DFT results

[r2SCAN with spin–orbit coupling] 3R-calcium disilicide (remark: The undoped crystal's own electrons and holes change the coefficient by 10 μV/K or more up to 10²⁰ per cm³ at 300 K, up to 10²¹ at 600 K and up to 10²¹ at 900 K, and the second set's often at heavier doping and lower temperature too. Those values, of which some even have their sign reversed, hang on the overlap, and on giving electrons and holes the same relaxation time. r2SCAN can close a real gap): undoped electrical conductivity over relaxation time along the a axis at 300 K = 69 ×10¹⁸ per Ω m s, undoped electrical conductivity over relaxation time along the a axis at 600 K = 72 ×10¹⁸ per Ω m s, undoped electrical conductivity over relaxation time along the a axis at 900 K = 75 ×10¹⁸ per Ω m s, intrinsic σ/τ along c at 300 K = 130 ×10¹⁸ per Ω m s, intrinsic σ/τ along c at 600 K = 130 ×10¹⁸ per Ω m s, intrinsic σ/τ along c at 900 K = 140 ×10¹⁸ per Ω m s
[HSE06 with spin–orbit coupling] monoclinic NaSbS2 (space group C2/c): undoped electrical conductivity over relaxation time at 900 K = 0.00063 ×10¹⁸ per Ω m s
[HSE06 with spin–orbit coupling] La4N2Te2Se (space group C2/m): undoped electrical conductivity over relaxation time at 600 K = 6.3e-05 ×10¹⁸ per Ω m s, undoped electrical conductivity over relaxation time at 900 K = 0.0054 ×10¹⁸ per Ω m s
[HSE06 with spin–orbit coupling] SrSi₇P₁₀ (space group P1): undoped electrical conductivity over relaxation time at 900 K = 0.0024 ×10¹⁸ per Ω m s
[HSE06 with spin–orbit coupling] InHg₂CuS₄ (space group Pmn2₁): undoped electrical conductivity over relaxation time along the a axis at 600 K = 0.0039 ×10¹⁸ per Ω m s, undoped electrical conductivity over relaxation time along the a axis at 900 K = 0.075 ×10¹⁸ per Ω m s, conductivity-to-relaxation-time ratio (undoped, b direction, 600 K) = 0.0039 ×10¹⁸ per Ω m s, conductivity-to-relaxation-time ratio (undoped, b direction, 900 K) = 0.076 ×10¹⁸ per Ω m s, intrinsic σ/τ along c at 600 K = 0.0043 ×10¹⁸ per Ω m s, intrinsic σ/τ along c at 900 K = 0.086 ×10¹⁸ per Ω m s
[r2SCAN with spin–orbit coupling] Bi4Te5Se (space group C2/m) (remark: The undoped crystal's own electrons and holes change the coefficient by 10 μV/K or more up to 10²¹ per cm³ at 300 K, up to 10²¹ at 600 K and up to 10²¹ at 900 K, and the second set's often at heavier doping and lower temperature too. Those values, of which some even have their sign reversed, hang on the overlap, and on giving electrons and holes the same relaxation time. r2SCAN can close a real gap. HSE06 gives these bands no gap): intrinsic conductivity per unit relaxation time (σ/τ) along the best-conducting principal axis at T = 300 K = 48 ×10¹⁸ per Ω m s, intrinsic conductivity per unit relaxation time (σ/τ) along the best-conducting principal axis at T = 600 K = 54 ×10¹⁸ per Ω m s, intrinsic conductivity per unit relaxation time (σ/τ) along the best-conducting principal axis at T = 900 K = 62 ×10¹⁸ per Ω m s, σ_2/τ (undoped, 300 K) = 33 ×10¹⁸ per Ω m s, σ_2/τ (undoped, 600 K) = 42 ×10¹⁸ per Ω m s, σ_2/τ (undoped, 900 K) = 53 ×10¹⁸ per Ω m s
[r2SCAN with spin–orbit coupling] ZnSiSb2 (space group I-42d) (remark: The undoped crystal's own electrons and holes change the coefficient by 10 μV/K or more up to 10¹⁹ per cm³ at 900 K, and the second set's often at heavier doping and lower temperature too. Those values hang on the gap, and on giving electrons and holes the same relaxation time. r2SCAN usually makes a gap too narrow. HSE06 gives these bands a gap of 1.02 eV): undoped electrical conductivity over relaxation time at 600 K = 0.0091 ×10¹⁸ per Ω m s, undoped electrical conductivity over relaxation time at 900 K = 0.17 ×10¹⁸ per Ω m s
[r2SCAN with spin–orbit coupling] ordered Hf₀.₅Ti₀.₅S₂ (space group P2/m) (remark: The undoped crystal's own electrons and holes change the coefficient by 10 μV/K or more up to 10¹⁹ per cm³ at 600 K and up to 10¹⁹ at 900 K, and the second set's often at heavier doping and lower temperature too. Those values hang on the gap, and on giving electrons and holes the same relaxation time. r2SCAN usually makes a gap too narrow. HSE06 gives these bands a gap of 1.08 eV): intrinsic conductivity per unit relaxation time (σ/τ) along the best-conducting principal axis at T = 300 K = 0.00017 ×10¹⁸ per Ω m s, intrinsic conductivity per unit relaxation time (σ/τ) along the best-conducting principal axis at T = 600 K = 0.082 ×10¹⁸ per Ω m s, intrinsic conductivity per unit relaxation time (σ/τ) along the best-conducting principal axis at T = 900 K = 0.90 ×10¹⁸ per Ω m s, σ_2/τ (undoped, 300 K) = 0.00013 ×10¹⁸ per Ω m s, σ_2/τ (undoped, 600 K) = 0.080 ×10¹⁸ per Ω m s, σ_2/τ (undoped, 900 K) = 0.79 ×10¹⁸ per Ω m s
[r2SCAN with spin–orbit coupling] ordered Hg₀.₂Cd₀.₈Te (space group R3m) (remark: The undoped crystal's own electrons and holes change the coefficient by 10 μV/K or more up to 10¹⁸ per cm³ at 600 K and up to 10¹⁹ at 900 K, and the second set's often at heavier doping and lower temperature too. Those values, of which some even have their sign reversed, hang on the gap, and on giving electrons and holes the same relaxation time. r2SCAN usually makes a gap too narrow. HSE06 gives these bands a gap of 0.75 eV): undoped electrical conductivity over relaxation time at 300 K = 0.00037 ×10¹⁸ per Ω m s, undoped electrical conductivity over relaxation time at 600 K = 0.050 ×10¹⁸ per Ω m s, undoped electrical conductivity over relaxation time at 900 K = 0.31 ×10¹⁸ per Ω m s
[HSE06 with spin–orbit coupling] chalcopyrite SnBeAs₂: undoped electrical conductivity over relaxation time at 600 K = 3.4e-05 ×10¹⁸ per Ω m s, undoped electrical conductivity over relaxation time at 900 K = 0.0038 ×10¹⁸ per Ω m s
[r2SCAN with spin–orbit coupling] black arsenic (remark: The undoped crystal's own electrons and holes change the coefficient by 10 μV/K or more up to 10¹⁹ per cm³ at 300 K, up to 10¹⁹ at 600 K and up to 10²⁰ at 900 K, and the second set's often at heavier doping and lower temperature too. Those values, of which some even have their sign reversed, hang on the gap, and on giving electrons and holes the same relaxation time. r2SCAN usually makes a gap too narrow. HSE06 gives these bands a gap of 0.28 eV): intrinsic σ/τ along c at 300 K = 0.78 ×10¹⁸ per Ω m s, intrinsic σ/τ along c at 600 K = 2.3 ×10¹⁸ per Ω m s, intrinsic σ/τ along c at 900 K = 4.4 ×10¹⁸ per Ω m s
[HSE06 with spin–orbit coupling] ordered Sr₃Sb₀.₅P₁.₅ (space group P2₁/m): intrinsic conductivity per unit relaxation time (σ/τ) along the best-conducting principal axis at T = 900 K = 0.0059 ×10¹⁸ per Ω m s, σ_2/τ (undoped, 900 K) = 0.0013 ×10¹⁸ per Ω m s, undoped conductivity-to-relaxation-time ratio in the third most conductive principal direction at 900 K = 0.00089 ×10¹⁸ per Ω m s